We ran r²SCAN+rVV10 on BrF3 adsorbed on bare Cu(111) (coverage 1.14 per nm², reacted: split into Br (on Cu) and 3 × F (on Cu), 3 Br-F bonds opened) and found that its nonlocal dispersion contribution to the adsorption energy is -0.39 eV.
We ran r²SCAN+rVV10 on MeOH adsorbed on bare β-Si3N4(0001) (coverage 0.67 per nm², reacted: split into CH3O (on Si) and H (on N), 1 O-H bond opened) (remark: the surface is metastable, as it has a lower form) and found that its nonlocal dispersion contribution to the adsorption energy is -0.18 eV.
We ran r²SCAN+rVV10 on XeF2 adsorbed on bare Si(100), with buckled dimers (p(2×2)) (coverage 0.85 per nm², reacted: split into Xe (unbound) and 2 × F (on Si), 2 Xe-F bonds opened) and found that its nonlocal dispersion contribution to the adsorption energy is -0.16 eV.
We ran r²SCAN+rVV10 on XeF₂ on unpassivated, bare Ru(0001) (coverage 0.99 per nm², reacted: split into Xe (on Ru) and 2 × F (on Ru), 2 Xe-F bonds opened) and found that its nonlocal dispersion contribution to the adsorption energy is -0.39 eV.
When XeF₂ on bare NiSi(010), Miller indices referred to the Pnma cell with b as the short axis (coverage 0.89 per nm², reacted: split into Xe (on Ni) and 2 × F (on Si), 2 Xe-F bonds opened) is calculated with r²SCAN+rVV10 (remark: the thin slab distorts; the surface is metastable, as it has a lower form), the nonlocal dispersion contribution to the adsorption energy is -0.26 eV.
When H₂O₂ on bare θ-phase TaN(0001) terminating in Ta (coverage 1.12 per nm², reacted: split into 2 × OH (on Ta), 1 O-O bond opened) is calculated with r²SCAN+rVV10 (remark: the surface is metastable, as it has a lower form), the nonlocal dispersion contribution to the adsorption energy is -0.29 eV.
When F₂ on unpassivated, bare Co(0001) (coverage 1.19 per nm², reacted: split into 2 × F (on Co), 1 F-F bond opened) is calculated with r²SCAN+rVV10, the nonlocal dispersion contribution to the adsorption energy is -0.17 eV.
We ran r²SCAN+rVV10 on CoCp2 adsorbed on hydroxylated rutile SnO2(110), with 4.7 terminal OH and 4.7 bridging OH per nm² (undissociated, 0.78 molecules/nm²) (remark: a self-trapped state could be lower; the gap nearly closes, so it's sensitive to the cell and method) and found that its nonlocal dispersion contribution to the adsorption energy is -0.54 eV.